First-principles data

a free-standing (110) film of 3 cation layers cut from rock salt (Fm-3m) MgO, bare by r2SCAN+rVV10 (remark: not checked against measurements) -> average surface M–O_4c bond length 2.08 angstrom, mean net Bader charge of surface O coordinated to 4 metal atoms -1.64 e
polar o-phase (Pca21) ZrO₂ (111) film with 5 layers of metal ions and vacuum on both sides, polar axis c, with 1 HCl taken up on each face per 46 Å² cell by r2SCAN+rVV10 (remark: not checked against measurements; it may have no barrier to the lower form; only metastable) -> mean cation–O bond length for 4-coordinate O on the positively polarized surface 2.21 angstrom, average q_Bader of O bound to 4 cations (P+ face) -1.38 e, average M–(μ_2-OH) bond length at the P+ surface 2.23 angstrom, average Bader charge of OH coordinated to 2 cations on the positively polarized surface -0.68 e